Computed values

[vdW-DF2] WMoO5 (010) surface (Amm2, no. 38), t_film = 9.3 Å (remark: doubtful: it includes the strain energy of another functional's geometry): surface energy = 0.75 J/m2
[PBE] ZnSnO3 (C2/m), (001) surface, 22.6 Å film (remark: doubtful: it includes the strain energy of another functional's geometry): surface energy = 0.83 J/m2
[PBE] InGaAsBi (11-20) surface (R3m, no. 160), t_film = 6.7 Å: surface energy = 0.38 J/m2
[r2SCAN] Co3Ru (P63/mmc), (0001) surface, 8.0 Å film (remark: doubtful: it includes the strain energy of another functional's geometry): surface energy = 2.11 J/m2
[LDA] TiSiO4 (100) surface (Cmmm, no. 65), t_film = 15.6 Å: surface energy = 1.15 J/m2
[PBEsol] MnS2 (001) surface (Pa-3, no. 205), t_film = 5.4 Å: surface energy = 0.97 J/m2
[PW91] B1 ZnO (110) surface, t_film = 7.7 Å (remark: doubtful: it includes the strain energy of another functional's geometry): surface energy = 1.43 J/m2
[PBE] ordered Ta0.5Nb0.5N (100) surface (Imm2, no. 44), t_film = 10.1 Å (remark: doubtful: it includes the strain energy of another functional's geometry): surface energy = 3.25 J/m2
[PBEsol] β-SbO2 (C2/c), (001) surface, 3.9 Å film: surface energy = 0.94 J/m2
[PBEsol] CdIn2Se4 (I-42m), (101) surface, 15.5 Å film: surface energy = 0.48 J/m2
[PBEsol] FeB-type TiSi (001) surface (Pnma, no. 62), t_film = 7.4 Å: surface energy = 2.71 J/m2
[PET-OMat-S (machine-learned potential)] BaYbPBr (11-20) surface (R3m, no. 160), t_film = 6.7 Å: surface energy = 0.59 J/m2
[LDA] Ti2CrN3 (I4/mmm), (110) surface, 6.3 Å film (remark: doubtful: it includes the strain energy of another functional's geometry): surface energy = 1.75 J/m2
[MACE-MPA-0 (machine-learned potential)] PtPd2Ni3Si3 (010) surface (Amm2, no. 38), t_film = 5.2 Å: surface energy = 1.65 J/m2
[SevenNet-l3i5 (machine-learned potential)] ordered PtGe0.5Si0.5 (100) surface (Pmn2_1, no. 31), t_film = 5.4 Å: surface energy = 1.14 J/m2
[PET-OMat-S (machine-learned potential)] TlTaS3 (010) surface (Pnma, no. 62), t_film = 7.1 Å: surface energy = 0.11 J/m2
[r2SCAN] PdNiGeSi (001) surface (P2_1, no. 4), t_film = 16.7 Å (remark: doubtful: the cells may differ in a second way, such as a distortion that only some of them made, so their differences needn't come from the stated change): surface energy = 0.90 J/m2
[PET-OMat-S (machine-learned potential)] dhcp Co (0001) surface, t_film = 10.1 Å: surface energy = 2.07 J/m2 [measured: Co (phase not stated): mean surface energy = 1.95 J/m² (at melting point)]
[PBEsol] NbFeZn2 (P4/mmm), (110) surface, 5.8 Å film: surface energy = 2.03 J/m2
[PBEsol] CoNiGe2 (010) surface (Pmn2_1, no. 31), t_film = 10.5 Å: surface energy = 2.44 J/m2
[PBEsol] CoPdSi2 (001) surface (P2_1, no. 4), t_film = 4.6 Å: surface energy = 1.20 J/m2
[EAM (force field)] PtAu2Cu9 (0001) surface (P-3m1, no. 164), t_film = 12.8 Å: surface energy = 1.33 J/m2
[PBEsol] TiW2CN2 (11-20) surface (P-6m2, no. 187), t_film = 8.6 Å: surface energy = 3.59 J/m2
[SevenNet-0 (machine-learned potential)] hexagonal WSi2 (0001) surface (P6_422, no. 181), t_film = 4.4 Å: surface energy = 1.35 J/m2